Calculated properties

YAlO2S [P4mm] by WC → volume 14.5 Å³/atom
MgNi2Al [P4/mmm] by r2SCAN → lowest optical phonon at the zone centre (negative if imaginary) 175.0 cm⁻¹
Li2Tl2SSe3 [C2] by HSEsol → transverse speed of sound in a polycrystal 1.586 km/s, elastic Debye temperature 179.8 K
RbSc2Cl7 [Cmmm] by r²SCAN+D3(BJ)-ATM → mean electron mass 1.35 m_e
ScGaN2 [P4mm] by HSE06 → volume 10.4 Å³/atom
SnGe3C8 [P3m1] by GFN1-xTB (tight binding) → volume 10.3 Å³/atom
AgAuS2 [C2/m], +2% uniaxial deformation along [100], cell otherwise fixed by rVV10 (remark: without LO-TO splitting) → top optical phonon 303 cm-1
BaRuAs [P4/nmm] by LDA → volume 26.7 Å³/atom